First-principles data

r²SCAN+rVV10 with HSE06 band edges run on tetragonal MgF₂(101) deposited on monoclinic La₂Si₂O₇(001) finished: valence band lineup (MgF₂ measured from La₂Si₂O₇) = -2.38 eV, conduction band lineup (MgF₂ measured from La₂Si₂O₇) = 0.308 eV
r2SCAN meta-GGA run on Hf₃SiO₈ (space group P4̄3m) finished: volumetric mass density = 9.20 g/cm³, ΔE vs. competing phases = 69 meV per atom, crystal binding energy relative to isolated atoms = 7.43 eV per atom
r²SCAN+rVV10 with HSE06 band edges run on WTeS/SnSe vdW heterojunction finished: conduction band lineup (WTeS measured from SnSe) = -1.06 eV
r²SCAN+rVV10 with HSE06 band edges run on P4/nmm AcOBr(001) on Fd-3m Si(100) finished: valence band lineup (AcOBr measured from Si) = -2.78 eV, conduction band lineup (AcOBr measured from Si) = 1.29 eV